Calculated properties

compound & system & method & remark & result \\
\hline
fluorine-terminated m-HfO$_{2}$($\bar{1}$11) with a F surface density of 18.3 nm⁻² & ligand transfer F* + SiFCl3 → Cl* + SiF2Cl2, which hands Cl to a top Hf atom (originally bonded to 5 F and 3 O), 1.31 nm² supercell & RPBE//r²SCAN+rVV10 & not checked against measurements; the starting site has a lower form; the surface is metastable, as it has a lower form & adsorption energy of the reactant in the initial state, negative when bound 0.51 eV; energy change from the separated reactants to the products as adsorbed, desorption not included 1.29 eV; overall reaction energy for the lowest-energy surface structure found, separated reactants to separated products 0.09 eV \\
amorphous indium gallium zinc oxide with an atomic ratio of In:Ga:Zn = 4:1:1 & O atom (bonded to 1 In and 2 Ga; 2.76 Å from the defect) at an O vacancy holding one H (charge +1; as H on metal; the missing O was bonded to 2 In and 1 Ga; nearest metals Ga at 1.7 Å, In at 2.4 Å, In at 2.6 Å, In at 3.3 Å and In at 3.6 Å) & r2SCAN & such values missed their lab check; a learned potential made the glass & nuclear quadrupole coupling constant C_Q of ¹⁷O 4.53 MHz; EFG asymmetry parameter η 0.56 \\